First-principles data

Calculations on Y substituting for Al (Y_{Al}) in alpha-aluminum trifluoride with r2SCAN with HSE06 band edges + a polaron self-interaction correction (remark: such peaks were too low in GaN) yield a photoluminescence peak energy for radiative recombination of a conduction-band electron with the defect in charge state +1 of 6.12 eV.

Calculations on Mn substituting for Al (Mn_{Al}) in monoclinic ordered In0.125Al0.875N in Cm, No. 8 (atomically ordered alloy, substitution at the 4b Wyckoff site, 4 neighbouring N atoms, average site–N distance 1.90 Å) with r2SCAN with HSE06 band edges (remark: such peaks were too low in GaN; this method missed its lab check on levels) yield a free-to-bound emission peak (radiative hole capture, initial q = -1) of 1.92 eV.

Calculations on H in an interstitial position (H_{i}) in cubic aluminium antimonide in F-43m, No. 216 with r2SCAN+rVV10 with HSE06 band edges (remark: such peaks were too low in GaN) yield a free-to-bound emission peak (radiative hole capture, initial q = 0) of 0.82 eV.

Calculations on In on Hf's site in HfZrO4 in P21 (an ordered alloy) with r2SCAN with HSE06 band edges + a polaron self-interaction correction (remark: a charge may not be stable; such peaks were too low in GaN; this method missed its lab check on levels) yield a photoluminescence peak energy for radiative recombination of a conduction-band electron with the defect in charge state 0 of 3.74 eV.

With r2SCAN with HSE06 band edges + a polaron self-interaction correction, we obtain for Mg on Hf's site in monoclinic HfO2 in P21/c (remark: a charge may not be stable; such peaks were too low in GaN) a photoluminescence peak energy for radiative recombination of a conduction-band electron with the defect in charge state -1 of 3.11 eV.

With r2SCAN with HSE06 band edges, we obtain for W in an interstitial position (W_{i}) in anatase titania (remark: a lower state may be missing; an unsure finite-size correction; a charge may not be stable; such peaks were too low in GaN) a free-to-bound emission peak (radiative hole capture, initial q = +5) of 1.28 eV.

Calculations on Cr substituting for Mo (Cr_{Mo}) in 3R-molybdenum(IV) sulfide with r2SCAN+rVV10 with HSE06 band edges (remark: such peaks were too low in GaN; this method missed its lab check on levels) yield a free-to-bound emission peak (radiative hole capture, initial q = -1) of 0.92 eV.

Calculations on Zn in an interstitial position (Zn_{i}) in 2H-tungsten disulphide in P6_3/mmc, No. 194 with r2SCAN+rVV10 with HSE06 band edges (remark: a lower state may be missing; such peaks were too low in GaN) yield a free-to-bound emission peak (radiative hole capture, initial q = 0) of 0.84 eV.

Calculations on Al in an interstitial position (Al_{i}) in cubic cerium(IV) oxide with r2SCAN with HSE06 band edges + a polaron self-interaction correction (remark: a lower state may be missing; such peaks were too low in GaN) yield a free-to-bound emission peak (radiative hole capture, initial q = +2) of 2.38 eV.

Calculations on Ni substituting for In (Ni_{In}) in zinc-blende indium(III) phosphide with r2SCAN+rVV10 with HSE06 band edges (remark: such peaks were too low in GaN; this method missed its lab check on levels) yield a photoluminescence peak energy for radiative recombination of a conduction-band electron with the defect in charge state 0 of 0.60 eV.

Calculations on Zr on Al's site in Al7BN8 in Cm (an ordered alloy, on the 4b site with 4 N neighbours at a mean 1.90 Å) with r2SCAN with HSE06 band edges (remark: such peaks were too low in GaN; this method missed its lab check on levels) yield a free-to-bound emission peak (radiative hole capture, initial q = 0) of 2.83 eV.

Calculations on C substituting for Si (C_{Si}) in alpha-trisilicon tetranitride (6c Wyckoff site, 4 N neighbors, mean distance 1.74 Å) with r2SCAN with HSE06 band edges (remark: such peaks were too low in GaN) yield a free-to-bound emission peak (radiative hole capture, initial q = -1) of 3.30 eV.